Simulation summary

Calculations on the point defect Fe_Mo (next to 6 Te) in Mo4SSe3Te4 (P3m1) (on 1 of 16 sublattice sites) with r2SCAN+rVV10 yield a total spin moment ms of the cell of 2 μB and a maximum spin magnetic moment on a single atom of 2.602 μB.
With r2SCAN, we obtain for a 6H-ZnS(10-10) slab (11.1 Å thick layer) a conduction band minimum below the vacuum level of 3.89 eV. Experimentally, ZnS (phase not stated) has an electron affinity of 3.9 eV (300 K).
Calculations on a ZrWTe8(100) slab (P422) (19.8 Å thick layer) with PBE yield a WF of 4.83 eV.
With PBE, we obtain for a neutral H interstitial in RbMnSb (P4/nmm) (under -1.5% of biaxial strain in the (001) plane (on the ordered crystal's own axes), 24-atom cell) a calculated max. energy gap near EF of 0.383 eV and a calculated ε(lowest unoccupied) − ε(highest occupied) of 0.383 eV.
With r2SCAN, we obtain for a ScZnAlO4(11-20) slab (R3m) (8.0 Å thick layer) an ionization potential (IP) of 6.10 eV.
Calculations on the point defect P_Te in Cd4S2TeSe (I-42m) (on 1 of 4 sublattice sites) with PBEsol yield an a-axis length of 5.983 Å, a c-axis length of 12.17 Å, an average nearest-neighbor distance at the 4-coordinate dopant site of 2.495 Å and a relative change in volume per atom of -2.102 %.
Calculations on Al5InP6 (Cm) with PBE yield a calculated energy gap of 1.56 eV.
Calculations on Ti2TaNbC4 (Cm) with LAK yield a D(E) averaged from about 0.4 eV below to about 0.4 eV above EF of 0.271 states/eV per atom.